According to r2SCAN+rVV10//rev-vdW-DF2, HCN adsorbed on the Si-terminated Mo₅Si₃(110) surface (remark: the same calculation in rev-vdW-DF2 missed its lab check on binding energies) has a ΔG of adsorption at 200 °C and a pressure of 10 Pa, harmonic adsorbate model of -0.54 eV, a ΔG of adsorption at 300 °C and a pressure of 10 Pa, harmonic adsorbate model of -0.28 eV and a ΔG of adsorption at 400 °C and a pressure of 10 Pa, harmonic adsorbate model of -0.03 eV.
At the optB88-vdW//rev-vdW-DF2 level, surface-bound WOI₂ on silicon-terminated tetragonal WSi₂(112) (remark: the same calculation in rev-vdW-DF2 missed its lab check on binding energies; the surface itself rearranges; some starts fell apart, so it may be short-lived) shows a ΔG of adsorption at 200 °C and a pressure of 10 Pa, harmonic adsorbate model of -3.06 eV, a ΔG of adsorption at 300 °C and a pressure of 10 Pa, harmonic adsorbate model of -2.74 eV and a ΔG of adsorption at 400 °C and a pressure of 10 Pa, harmonic adsorbate model of -2.43 eV.
At the rev-vdW-DF2 level, CH3NH2 adsorbed on Al/Ir-terminated IrAl(110) (remark: this method missed its lab check on binding energies) shows a ΔG of adsorption at 200 °C and a pressure of 10 Pa, harmonic adsorbate model of 0.15 eV, a ΔG of adsorption at 300 °C and a pressure of 10 Pa, harmonic adsorbate model of 0.40 eV and a ΔG of adsorption at 400 °C and a pressure of 10 Pa, harmonic adsorbate model of 0.65 eV.
At the r2SCAN+rVV10//rev-vdW-DF2 level, the SiH₃I–NiSi(010) adsorption system (nickel/silicon surface termination, Miller indices in the b < a < c setting) (remark: the same calculation in rev-vdW-DF2 missed its lab check on binding energies; some starts fell apart, so it may be short-lived) shows a ΔG of adsorption at 200 °C and a pressure of 10 Pa, harmonic adsorbate model of -0.12 eV, a ΔG of adsorption at 300 °C and a pressure of 10 Pa, harmonic adsorbate model of 0.14 eV and a ΔG of adsorption at 400 °C and a pressure of 10 Pa, harmonic adsorbate model of 0.39 eV.
At the rev-vdW-DF2 level, Si2H6 adsorbed on Si-terminated TaSi2(10-12) (remark: this method missed its lab check on binding energies; an adsorbate has partly split) shows a ΔG of adsorption at 200 °C and a pressure of 10 Pa, harmonic adsorbate model of -0.10 eV, a ΔG of adsorption at 300 °C and a pressure of 10 Pa, harmonic adsorbate model of 0.17 eV and a ΔG of adsorption at 400 °C and a pressure of 10 Pa, harmonic adsorbate model of 0.44 eV.
At the optB88-vdW//rev-vdW-DF2 level, Al(C₂H₅)₂F adsorbed on the Al-terminated RuAl(100) surface (remark: the same calculation in rev-vdW-DF2 missed its lab check on binding energies) shows a ΔG of adsorption at 200 °C and a pressure of 10 Pa, harmonic adsorbate model of -0.66 eV, a ΔG of adsorption at 300 °C and a pressure of 10 Pa, harmonic adsorbate model of -0.36 eV and a ΔG of adsorption at 400 °C and a pressure of 10 Pa, harmonic adsorbate model of -0.06 eV.
At the optB88-vdW//rev-vdW-DF2 level, MoO₂Cl₂ adsorbed on the Si-terminated Mo₃Si(110) surface (remark: the same calculation in rev-vdW-DF2 missed its lab check on binding energies) shows a ΔG of adsorption at 200 °C and a pressure of 10 Pa, harmonic adsorbate model of -1.50 eV, a ΔG of adsorption at 300 °C and a pressure of 10 Pa, harmonic adsorbate model of -1.20 eV and a ΔG of adsorption at 400 °C and a pressure of 10 Pa, harmonic adsorbate model of -0.91 eV.
According to rev-vdW-DF2, surface-bound MoCl₃ on silicon-terminated tetragonal MoSi₂(112) (remark: this method missed its lab check on binding energies; some starts fell apart, so it may be short-lived) has a ΔG of adsorption at 200 °C and a pressure of 10 Pa, harmonic adsorbate model of -3.42 eV, a ΔG of adsorption at 300 °C and a pressure of 10 Pa, harmonic adsorbate model of -3.13 eV and a ΔG of adsorption at 400 °C and a pressure of 10 Pa, harmonic adsorbate model of -2.85 eV.